| Compound | Space group | Case | Method | Remark | Result |
|---|---|---|---|---|---|
| hexagonal AlV2C | No. 194 | O at a vacancy trap on the Al sublattice, O adjacent to 2 Al and 2 V | RPBE on rescaled r2SCAN geometries | not checked against measurements | binding energy Eb between the vacancy and the O interstitial (zero-point vibrations omitted, positive if binding is favourable) 0.44 eV; trapping energy of interstitial oxygen at the vacancy (positive if trapping is favourable, including r2SCAN zero-point energy) 0.45 eV |
| antipolar o-HfO2 (100) film (Pbca, freestanding, 6 cation layers thick) | - | indices for (a, b, c) = (10.0, 5.2, 5.0) Å, 1 NH3(ads) per 26 Å² on each side | HSE06 on r2SCAN+rVV10 geometries | not checked against measurements; the bare film is only metastable; sensitive to the arrangement of H | IE shift vs. bare film (from bulk Ev, avg. of both faces) -2.18 eV |
| Se vacancy near the interface of a-Al2O3 on single-layer WSe2 | - | 1.5 Å from interface 2 on the monolayer WSe2 side, 3-fold W-coordinated site | HSE06+D3(BJ) | one site in one model | spin-only total magnetic moment of the supercell, charge state 0 0.00 μB; shortest W···W separation across the vacancy, charge state 0 3.07 angstrom |
| rhombohedral Bi2Te3 | No. 166 | Si substituting for Bi (Si_Bi) | r2SCAN+rVV10 | - | Q_Bader(Si), q = +1 0.71 e; Q_Bader(Si), q = -1 0.43 e |
| CdS | F-43m | in shear on (111) along [11-2], other stresses relaxed | RPBE | - | true stress in shear at 21% strain 1.81 GPa; true stress in shear at 24.5% strain 1.99 GPa; true stress in shear at 28% strain 2.14 GPa; true stress in shear at 31.5% strain 2.30 GPa; true stress in shear at 35% strain 2.45 GPa; true stress in shear at 38.5% strain 2.59 GPa |
| aqueous-phase hydrolysis of the Si-O linkage by water in the Si(OSiH3)2(OH)-OH cluster representing SiO2 | - | neat H₂O, associative path, 3 added explicit H₂O | PBE0-D3(BJ)/SMD//B3LYP-D4 | this method missed its lab check | ΔG of the reactant complex vs. separated reactants (25 °C) 7.2 kJ/mol; Gibbs energy of activation Δ‡G for TS1 measured from the isolated reactants (formation of the Si-O bond, 25 °C) 58.6 kJ/mol; free-energy difference at 25 °C (first intermediate, an adduct, minus separated reactants) 50.1 kJ/mol; ΔG of the second intermediate vs. separated reactants (adduct, 25 °C) 85.6 kJ/mol; Gibbs free energy of the third intermediate (adduct) relative to the separated reactants at 25 °C 52.2 kJ/mol; relative Gibbs energy of the post-reaction complex (25 °C, separated reactants as zero) 6.4 kJ/mol |
| RhCl(CO)2* dissociation to Rh(CO)2* + Cl* on CH3/Rh(211) with 7.5 CH3 species/nm² | - | supercell area of 1.07 nm² | r2SCAN+rVV10//rev-vdW-DF2 | the same calculation in rev-vdW-DF2 missed its lab check on clean surfaces' barriers; the layer rearranges into a higher form than its reference, and a lower one may exist; the barrier may be too high, as the path starts above the reactants' lowest state; the saddle has no imaginary mode on a rigid slab; the slab's lower magnetic state isn't used | intrinsic activation energy of the surface step, from the adsorbed reactant 0.40 eV |
| surface dissociation AlH(N(CH3)3)* → AlH* + N(CH3)3* on RuAl(110) with Al/Ru termination | - | - | optB88-vdW//rev-vdW-DF2 | the same calculation in rev-vdW-DF2 missed its lab check | intrinsic activation energy of the surface step, from the adsorbed reactant 1.03 eV |
| Al(Me-amd)(C2H5) adsorbed on Al/Cu-terminated θ-CuAl2(101) | - | Me-amd: N,N'-dimethylacetamidinate | RPBE//rev-vdW-DF2 | the same calculation in rev-vdW-DF2 missed its lab check | reaction energy to form it from solid aluminum and gaseous CH4, NH3 and H2 5.90 eV |
| a-In-Zn-O (cation ratio In:Zn = 2:1) | - | O atom (bonded to 4 In; 3.89 Å from the defect) at an O vacancy holding one H (charge +1; as H on metal; the missing O was bonded to 4 In; nearest metals In at 2.1 Å, In at 2.2 Å, In at 2.4 Å, In at 2.8 Å and Zn at 3.7 Å) | LAK on r2SCAN geometries | such values missed their lab check; a learned potential made the glass; the structure isn't a minimum in HSE06 | ¹⁷O quadrupolar coupling constant C_Q 2.80 MHz |
| O vacancy close to an interface in the HfO2:La/SiO2/Si(001) stack | - | 4.8 Å into the amorphous HfO2 from interface 2, the first interface of SiO2 with HfO2, total charge 0, reaction: the O vacancy + H2 → 2 H on its cations | DFT (r2SCAN) | one path at one site in one model; not checked against measurements | ETS − EFS 2.30 eV |
| baddeleyite (ZrO2) | - | Se substituting for O (Se_O), +2 charge state, on the oxygen site with 3 zirconium neighbors between 2.05 and 2.16 Å | DFT (r2SCAN) | such values missed their lab check | initial-state O 1s core-level binding energy shift relative to the pristine crystal for an atom 2.9 Å from the defect center 0.42 eV; O 1s binding-energy shift from the defect-free crystal in the initial-state approximation (average of 2 atoms 3.3 Å from the defect center) 0.41 eV; initial-state O 1s core-level binding energy shift relative to the pristine crystal for an atom 3.5 Å from the defect center 0.14 eV; initial-state O 1s core-level binding energy shift relative to the pristine crystal for an atom 3.6 Å from the defect center 0.46 eV; initial-state O 1s core-level binding energy shift relative to the pristine crystal for an atom 4.3 Å from the defect center 0.67 eV; initial-state O 1s core-level binding energy shift relative to the pristine crystal for an atom 4.6 Å from the defect center 0.64 eV |